* HgZn2Te3 [Cc], Te on Zn's site, site 4a at 0.0 0.42 0.0, in the growth that favours it most: r²SCAN+rVV10 with HSE06 band edges E_f(q = +2, E_F = E_VBM) 1.23 eV, E_f(q = +1, E_F = E_VBM) 1.37 eV, E_f(q = 0, E_F = E_VBM) 1.86 eV, E_f(q = -1, E_F = E_VBM) 3.08 eV, E_f(q = -2, E_F = E_VBM) 3.99 eV
* AgLaBaSe2S [Cmcm], S vacancy: r²SCAN+rVV10 with HSE06 band edges (remark: further charges may be stable) FWHM at 300 K of the luminescence from electron capture by a centre of charge +2 0.35 eV